Simulation summary

| Compound | Symmetry | Case | Theory | Remark | Result |
|---|---|---|---|---|---|
| NbFe₂Au₇ | P4/nmm, tetragonal | - | r²SCAN | the magnetic order is undecided | largest atomic moment 2.77 μB; magnetisation 0.36 T; size of the spin polarisation at Fermi level 12 %; lead of parallel spins over the best other order 1 meV per magnetic atom |
| ThFeAsN | P4/nmm | double counting: following, bands: pbesol, kelvin: 600 | PBEsol+DMFT at 600 K, paramagnetic | - | paramagnet's gap by DMFT 0.0 eV; lasting local moment by DMFT 2.86 μB; instantaneous local moment by DMFT 3.08 μB |
| CuSiO | P222₁, orthorhombic | - | r²SCAN | - | density 4.58 g/cm³; energy above competing phases 564 meV/atom; cohesive energy 4.78 eV/atom; states at Fermi level 0.16 per eV per atom |
| Mg3Rh2Sb4 | P-3m1 | - | r2SCAN+rVV10 | - | formation energy -0.51 eV/atom |